ordered CaMg0.2Zn0.8 (space group P4/mmm) by r2SCAN meta-GGA → ratio of absorption cross-section to particle volume for a small sphere suspended in water at wavelengths of 400 to 700 nm 33 μm²/μm³, ratio of absorption cross-section to particle volume for a small sphere suspended in water at wavelengths of 700 to 1350 nm 7.7 μm²/μm³
RhTeS (space group P21/c) by r2SCAN meta-GGA → DOS(EF) (with SOC) 0.67 per eV per atom
Ba5AuBi2O (space group P4/mmm) by r²SCAN+rVV10 → CIELAB lightness 63, a* (CIELAB colour) -1, CIE b* 1, C* 2
SrZnGe (space group P63/mmc) by r2SCAN meta-GGA → Zn 3d orbital occupancy per atom 10, normalized first moment of the occupied Zn 3d projected density of states about EF -7.70 eV, Ge 4s orbital occupancy per atom 1.7, normalized first moment of the occupied Ge 4s projected density of states about EF -8.54 eV, Ge 4p orbital occupancy per atom 4.3, normalized first moment of the occupied Ge 4p projected density of states about EF -2.17 eV
CsHo3Te5 (space group Pnma) by r²SCAN+rVV10 → principal component of the electric field gradient at the cesium site -6.11 ×10²¹ V/m², EFG asymmetry parameter η at the Cs site 0.80, magnitude of the Cs quadrupole coupling constant 0.507 MHz, highest pure quadrupole resonance frequency of cesium 0.101 MHz
Sc2Ti2Ge2N (space group I4/mmm) by r2SCAN meta-GGA → principal component of the electric field gradient at the nitrogen site 2.73 ×10²¹ V/m², EFG asymmetry parameter η at the N site 0.06, magnitude of the N quadrupole coupling constant 1.35 MHz, highest pure quadrupole resonance frequency of nitrogen 1.03 MHz
Ba2Pd4Ge3Bi (space group P-4m2) by r2SCAN meta-GGA → ε1 at 633 nm -9.8, ε″(633 nm) 14
SrMn4Sb12 (space group Im-3) by r2SCAN meta-GGA → G-modulus 29.2 GPa, tensile modulus 71.5 GPa, Poisson's ratio (μ) 0.23, calculated density 6.57 g cm⁻³, incompressibility K 43.4 GPa, universal anisotropic index 0.30
NpRhIr2B2 (space group Cmmm) by r2SCAN meta-GGA → density of states at the Fermi level 0.41 per eV per atom
Ba2PdNbO6 (space group Fm-3m) by r2SCAN meta-GGA → O 2p orbital occupancy per atom 5.0, normalized first moment of the occupied O 2p projected density of states about EF -3.57 eV
NbF4 (space group I4/mmm) by r²SCAN+rVV10 → effective hole mass parallel to the ab plane 3.7 m_0
CaFeTeO6 (space group P-31c) by r²SCAN+U → net magnetic moment μ 0.44 Bohr magnetons per atom
LaAg2F8 (space group I422) by r2SCAN meta-GGA → principal component of the electric field gradient at the fluorine site 15.4 ×10²¹ V/m², EFG asymmetry parameter η at the F site 0.09
Cs3PO3F2 (space group Fmm2) by r2SCAN meta-GGA → energy separation between the two highest valence bands 0.04 eV
LiGa(CO3)2 (space group R-3) by r2SCAN meta-GGA → formation energy per atom -1.78 eV atom⁻¹
Ca2FeTeO6 (space group P-1) by r²SCAN+U → V/N 12.1 Å³/atom
chalcopyrite ZnSnAs2 by r²SCAN+rVV10 → conduction-band effective mass 0.04 m_0
BaY4Si3O13 (space group P63) by r2SCAN meta-GGA → mh* along c 2.1 m_0
GdLuCu2Ge2 (space group P3m1) by r2SCAN meta-GGA → V/N 18.5 Å³/atom
GdPtSbO6 (space group P312) by r2SCAN meta-GGA → Pugh's ductility index (B/G) 2.37, vl 5.59 km s⁻¹, shear sound velocity 2.91 km s⁻¹, average sound velocity 3.25 km s⁻¹, Debye temperature 411 K, lower limit of lattice thermal conductivity 1.1 W m⁻¹ K⁻¹
Nb8W2Mo (space group C2/m) by r2SCAN meta-GGA → principal component of the electric field gradient at the tungsten site -1.26 ×10²¹ V/m², EFG asymmetry parameter η at the W site 0.16
PaVSiO6 (space group P312) by r2SCAN meta-GGA → mean combined spin moment of each V atom and the polarization it induces 2 μB
ordered Cs0.5K0.5EuSb (space group P4mm) by HSE06 hybrid DFT → theoretical smallest direct gap 1.29 eV
CoCrO4H2 (space group P-3m1) by r²SCAN+U → average Bader volume of Co 7.6 Å3, average Bader volume of Cr 7.5 Å3, average Bader volume of O 11.7 Å3, average Bader volume of H 1.2 Å3